HSE06 ΔSCF gives a Zr atom (bonded to 7 O at 1.99 to 2.35 Å; 2.0 Å from the defect's centre; 2.4 Å into the amorphous ZrO2 from the interface) at an O vacancy (charge +2; 4.2 Å into the amorphous ZrO2 from the interface) in a stack of amorphous ZrO2 on amorphous Al2O3 (remark: atoms' shifts narrowly missed their lab check; one small model of the interface; includes a wider rearrangement of the stack; atoms move off their sites) a defect-induced shift in the Zr 3d binding energy of the same atom of 0.20 eV. HSE06 ΔSCF predicts that a Zr atom (bonded to 6 O at 2.09 to 2.29 Å; 2.1 Å from the defect's centre; 4.1 Å into the orthorhombic Hf0.5Zr0.5O2 from the interface) at an O vacancy (charge 0; 3.0 Å into the orthorhombic Hf0.5Zr0.5O2 from the interface) in a stack of orthorhombic Hf$_{0.5}$Zr$_{0.5}$O$_2$(100) film on an amorphous SiO$_2$ substrate (remark: atoms' shifts narrowly missed their lab check; one small model of the interface; the alloy is an ordered stand-in) has a defect-induced shift in the Zr 3d binding energy of the same atom of -0.75 eV.